With r²SCAN, we obtain for N on O's site next to a vacancy of O in wurtzite BeO (P63mc) (in the lowest form on its migration path) (remark: a rival form or path lies close; not checked against measurements) a lowest principal value of the defect elastic dipole, q = -1, Fermi energy at the valence-band maximum (expansion positive) of -3.2 eV, a second-largest principal value of the elastic dipole tensor P_ij at q = -1 with the Fermi level at the valence band edge (positive sign for expansion) of 3.7 eV and a highest principal component of the elastic dipole tensor, P_max (charge state -1, Fermi level at the valence band maximum, positive for expansion of the host) of 4.4 eV.
Calculations on hafnium-site cobalt in hafnium(IV) silicate (I4₁/amd) (in its lowest form at each charge) with HSE (remark: the supercell may bias an open shell's anisotropy; not checked against measurements) yield a lowest principal value of the defect elastic dipole, q = -1, Fermi energy at the valence-band maximum (expansion positive) of -8.4 eV, a second-largest principal value of the elastic dipole tensor P_ij at q = -1 with the Fermi level at the valence band edge (positive sign for expansion) of -4.6 eV and a highest principal component of the elastic dipole tensor, P_max (charge state -1, Fermi level at the valence band maximum, positive for expansion of the host) of 2.1 eV.
With r²SCAN, we obtain for the complex formed by a substitutional tin impurity and a substitutional beryllium impurity in carbon (Fd3̄m) (in its lowest form at each charge) a lowest principal value of the defect elastic dipole, q = +1, Fermi energy at the valence-band maximum (expansion positive) of 23.3 eV, a second-largest principal value of the elastic dipole tensor P_ij at q = +1 with the Fermi level at the valence band edge (positive sign for expansion) of 51.1 eV and a highest principal component of the elastic dipole tensor, P_max (charge state +1, Fermi level at the valence band maximum, positive for expansion of the host) of 58.9 eV.
Calculations on Se on P's site next to a vacancy of P in zinc-blende GaP (F-43m) (in the lowest form on its migration path) with r²SCAN (remark: a rival form or path lies close; not checked against measurements) yield a lowest principal value of the defect elastic dipole, q = -2, Fermi energy at the valence-band maximum (expansion positive) of -10.7 eV, a second-largest principal value of the elastic dipole tensor P_ij at q = -2 with the Fermi level at the valence band edge (positive sign for expansion) of 4.3 eV and a highest principal component of the elastic dipole tensor, P_max (charge state -2, Fermi level at the valence band maximum, positive for expansion of the host) of 4.5 eV.
With DD-r²SCAN, we obtain for the complex formed by carbon-site nitrogen and antisite carbon on the silicon sublattice in 4H-carborundum (in its lowest form at each charge) (remark: not checked against measurements) an algebraically smallest eigenvalue of P_ij, the elastic dipole tensor, in the 0 charge state (positive if the crystal expands) of -19.4 eV, a middle principal value of the elastic dipole tensor P_ij at q = 0 (positive = expands the crystal) of -17.4 eV and a highest principal component of the elastic dipole tensor, P_max (charge state 0, positive for expansion of the host) of 4.6 eV.
Calculations on Nb on Zr's site next to Sr on Zr's site in monoclinic ZrO2 (P21/c) (in its lowest form at each charge) with DD-r²SCAN (remark: the pair may not be bound; the supercell may bias an open shell's anisotropy; not checked against measurements) yield a lowest principal value of the defect elastic dipole, q = -3, Fermi energy at the valence-band maximum (expansion positive) of 13.4 eV, a second-largest principal value of the elastic dipole tensor P_ij at q = -3 with the Fermi level at the valence band edge (positive sign for expansion) of 19.2 eV and a highest principal component of the elastic dipole tensor, P_max (charge state -3, Fermi level at the valence band maximum, positive for expansion of the host) of 30.9 eV.
With DD-r²SCAN, we obtain for the complex formed by hydrogen at an interstitial site and hafnium-site lanthanum in baddeleyite-type hafnium(IV) oxide (in its lowest form at each charge) (remark: not checked against measurements) a lowest principal value of the defect elastic dipole, q = -2, Fermi energy at the valence-band maximum (expansion positive) of 17.6 eV, a second-largest principal value of the elastic dipole tensor P_ij at q = -2 with the Fermi level at the valence band edge (positive sign for expansion) of 19.8 eV and a highest principal component of the elastic dipole tensor, P_max (charge state -2, Fermi level at the valence band maximum, positive for expansion of the host) of 29.1 eV.
With HSE, we obtain for the complex formed by a vacant oxygen site and aluminum-site calcium in alpha-aluminum(III) oxide (in its lowest form at each charge) (remark: not checked against measurements) a lowest principal value of the defect elastic dipole, q = +1, Fermi energy at the valence-band maximum (expansion positive) of 10.0 eV, a second-largest principal value of the elastic dipole tensor P_ij at q = +1 with the Fermi level at the valence band edge (positive sign for expansion) of 15.6 eV and a highest principal component of the elastic dipole tensor, P_max (charge state +1, Fermi level at the valence band maximum, positive for expansion of the host) of 20.6 eV.